1. CdSnZn2Te4 in C2/m, monoclinic, +3% biaxial strain in the (010) plane: HISS (remark: doubtful: this method may have relaxed the cell to another structure than the given one; without LO-TO splitting) highest phonon wavenumber at q = 0 (without LO–TO splitting) 153 cm^-1
2. Zr3Pd4Sb4 in I-42m, tetragonal: PET-OMAD-S (machine-learned potential) E_f -0.74 eV per atom
3. YSc6AlN8 in Cmmm: DFT-PBEsol (remark: without LO-TO splitting) highest phonon wavenumber at q = 0 (without LO–TO splitting) 641 cm^-1
4. HfNbV2C4 in Cmmm, orthorhombic: DFT-r2SCAN volume per atom 10.5 Å3/atom